Simulation summary

the gas-phase reaction AlCl2(NEtMe) → AlCl(NEtMe) + Cl was studied in ωB97M(2)//PBE0-D3(BJ) (remark: not checked against measurements), where its bond dissociation enthalpy at 298 K equals 494.5 kJ/mol.
the gas-phase reaction TaMe → Ta + Me was studied in ωB97M-V//PBE0-D3(BJ) (remark: spin-orbit coupling is treated only roughly), where its bond dissociation enthalpy at 298 K equals 208.4 kJ/mol, its Gibbs energy of reaction at 298 K and 1 bar equals 178 kJ/mol, its Gibbs energy of reaction at 500 K and 1 bar equals 156 kJ/mol and its Gibbs energy of reaction at 700 K and 1 bar equals 135 kJ/mol.
Within PBE0-D3(BJ), the gas-phase reaction SEt → S + Et (remark: not checked against measurements) is found to have a bond dissociation enthalpy at 298 K of 304.1 kJ/mol and a reaction entropy at 298 K and 1 bar of 140 J/(mol K).
Within ωB97M(2)//PBE0-D3(BJ), the gas-phase reaction Fe(CO)5 → Fe(CO)4 + CO (remark: this method missed its lab check; far from the other functionals; a ground state's spin is unsure) is found to have a bond dissociation enthalpy at 298 K of 254.5 kJ/mol.
the gas-phase reaction SBr → S + Br was studied in r2SCAN-D4//PBE0-D3(BJ) (remark: not checked against measurements), where its bond dissociation enthalpy at 298 K equals 259.4 kJ/mol.
the gas-phase reaction GaMe(NH2)2 → Ga(NH2)2 + Me was studied in PBE0-D3(BJ) (remark: not checked against measurements; a structure keeps a stray imaginary mode), where its bond dissociation enthalpy at 298 K equals 318.5 kJ/mol and its reaction entropy at 298 K and 1 bar equals 133 J/(mol K).
the gas-phase reaction MgCpF → MgCp + F was studied in CCSD(T)//PBE0-D3(BJ) (remark: not checked against measurements), where its bond dissociation enthalpy at 298 K equals 590.4 kJ/mol.
Within CCSD(T)//PBE0-D3(BJ), the gas-phase reaction Mg(acac)2(NMe3) → Mg(acac)2 + NMe3 (acac: acetylacetonato) (remark: not checked against measurements) is found to have a bond dissociation enthalpy at 298 K of 69.7 kJ/mol.
Within r2SCAN-D4//PBE0-D3(BJ), the gas-phase reaction HfCl4(thf) → HfCl4 + THF (thf: tetrahydrofuran) (remark: not checked against measurements) is found to have a bond dissociation enthalpy at 298 K of 84.8 kJ/mol.
Within CCSD(T)//PBE0-D3(BJ), the gas-phase reaction AlCpMe2 → AlMe2 + Cp (remark: not checked against measurements) is found to have a bond dissociation enthalpy at 298 K of 333.9 kJ/mol.
Within r2SCAN-D4//PBE0-D3(BJ), the gas-phase reaction Ru(thd)3 → Ru(thd)2 + thd (thd: 2,2,6,6-tetramethyl-3,5-heptanedionato) (remark: not checked against measurements) is found to have a bond dissociation enthalpy at 298 K of 345.8 kJ/mol.
Within CCSD(T)//PBE0-D3(BJ), the gas-phase reaction CoI → Co + I (remark: spin-orbit coupling is treated only roughly; a large T1 diagnostic) is found to have a bond dissociation enthalpy at 298 K of 213.8 kJ/mol.
Within ωB97M(2)//PBE0-D3(BJ), the gas-phase reaction ZnCl(OPh) → ZnCl + OPh (remark: not checked against measurements) is found to have a bond dissociation enthalpy at 298 K of 291.3 kJ/mol.
Within ωB97M-V//PBE0-D3(BJ), the gas-phase reaction Hf(NHMe)(OMe)3 → Hf(OMe)3 + NHMe (remark: not checked against measurements) is found to have a bond dissociation enthalpy at 298 K of 396.4 kJ/mol, a Gibbs energy of reaction at 298 K and 1 bar of 338 kJ/mol, a Gibbs energy of reaction at 500 K and 1 bar of 295 kJ/mol and a Gibbs energy of reaction at 700 K and 1 bar of 253 kJ/mol.
the gas-phase reaction AlH2(OtBu) → AlH(OtBu) + H was studied in PBE0-D3(BJ) (remark: not checked against measurements), where its bond dissociation enthalpy at 298 K equals 331.4 kJ/mol and its reaction entropy at 298 K and 1 bar equals 119 J/(mol K).
the gas-phase reaction Ga(thd)3 → Ga(thd)2 + thd (thd: 2,2,6,6-tetramethyl-3,5-heptanedionato) was studied in r2SCAN-D4//PBE0-D3(BJ) (remark: not checked against measurements), where its bond dissociation enthalpy at 298 K equals 407.7 kJ/mol.
the gas-phase reaction BCl3(NCMe) → BCl3 + MeCN (NCMe: acetonitrile) was studied in r2SCAN-D4//PBE0-D3(BJ) (remark: this method missed its lab check), where its bond dissociation enthalpy at 298 K equals 35.0 kJ/mol.
the gas-phase reaction GaF3(PH3) → GaF3 + PH3 was studied in PBE0-D3(BJ) (remark: this method missed its lab check), where its bond dissociation enthalpy at 298 K equals 88.1 kJ/mol and its reaction entropy at 298 K and 1 bar equals 131 J/(mol K).
the gas-phase reaction ZnEt2(NMe3) → ZnEt2 + NMe3 was studied in PBE0-D3(BJ) (remark: not checked against measurements), where its bond dissociation enthalpy at 298 K equals 38.6 kJ/mol and its reaction entropy at 298 K and 1 bar equals 160 J/(mol K).
the gas-phase reaction Mg(acac)2(SMe2) → Mg(acac)2 + Me2S (acac: acetylacetonato) was studied in r2SCAN-D4//PBE0-D3(BJ) (remark: not checked against measurements), where its bond dissociation enthalpy at 298 K equals 36.4 kJ/mol.
the gas-phase reaction Pt(PF3)4 → Pt(PF3)3 + PF3 was studied in r2SCAN-D4//PBE0-D3(BJ) (remark: not checked against measurements), where its bond dissociation enthalpy at 298 K equals 128.3 kJ/mol.
Within ωB97M-V//PBE0-D3(BJ), the gas-phase reaction NH2I → NH2 + I (remark: not checked against measurements) is found to have a bond dissociation enthalpy at 298 K of 173.7 kJ/mol, a Gibbs energy of reaction at 298 K and 1 bar of 139 kJ/mol, a Gibbs energy of reaction at 500 K and 1 bar of 115 kJ/mol and a Gibbs energy of reaction at 700 K and 1 bar of 91 kJ/mol.
Within r2SCAN-D4//PBE0-D3(BJ), the gas-phase reaction Nb(OEt)5 → Nb(OEt)4 + OEt (remark: not checked against measurements) is found to have a bond dissociation enthalpy at 298 K of 371.7 kJ/mol.
the gas-phase reaction Zr(NMe2)3(OCH2CF3) → Zr(NMe2)3 + OCH2CF3 was studied in ωB97M(2)//PBE0-D3(BJ) (remark: not checked against measurements), where its bond dissociation enthalpy at 298 K equals 506.0 kJ/mol.
Within ωB97M-V//PBE0-D3(BJ), the gas-phase reaction Nb(NMe2)5 → Nb(NMe2)4 + NMe2 (remark: not checked against measurements) is found to have a bond dissociation enthalpy at 298 K of 206.8 kJ/mol, a Gibbs energy of reaction at 298 K and 1 bar of 142 kJ/mol, a Gibbs energy of reaction at 500 K and 1 bar of 102 kJ/mol and a Gibbs energy of reaction at 700 K and 1 bar of 63 kJ/mol.
Within r2SCAN-D4//PBE0-D3(BJ), the gas-phase reaction AlH2(NEt2) → AlH(NEt2) + H (remark: not checked against measurements) is found to have a bond dissociation enthalpy at 298 K of 339.5 kJ/mol.
the gas-phase reaction Cu(dmae) → Cu + dmae (dmae: 2-dimethylaminoethoxo) was studied in ωB97M(2)//PBE0-D3(BJ) (remark: not checked against measurements), where its bond dissociation enthalpy at 298 K equals 322.5 kJ/mol.
Within PBE0-D3(BJ), the gas-phase reaction Hf(OMe)3(SMe) → Hf(OMe)3 + SMe (remark: not checked against measurements) is found to have a bond dissociation enthalpy at 298 K of 359.2 kJ/mol and a reaction entropy at 298 K and 1 bar of 187 J/(mol K).
the gas-phase reaction SnMe3I → SnMe3 + I was studied in ωB97M-V//PBE0-D3(BJ), where its bond dissociation enthalpy at 298 K equals 285.9 kJ/mol, its Gibbs energy of reaction at 298 K and 1 bar equals 247 kJ/mol, its Gibbs energy of reaction at 500 K and 1 bar equals 219 kJ/mol and its Gibbs energy of reaction at 700 K and 1 bar equals 192 kJ/mol.
Within ωB97M(2)//PBE0-D3(BJ), the gas-phase reaction AlMe2(OtBu) → AlMe(OtBu) + Me (remark: not checked against measurements) is found to have a bond dissociation enthalpy at 298 K of 350.7 kJ/mol.
Within r2SCAN-D4//PBE0-D3(BJ), the gas-phase reaction In(SH)3 → In(SH)2 + SH (remark: not checked against measurements) is found to have a bond dissociation enthalpy at 298 K of 289.0 kJ/mol.
Within PBE0-D3(BJ), the gas-phase reaction YFCl2 → YCl2 + F (remark: not checked against measurements) is found to have a bond dissociation enthalpy at 298 K of 644.4 kJ/mol and a reaction entropy at 298 K and 1 bar of 128 J/(mol K).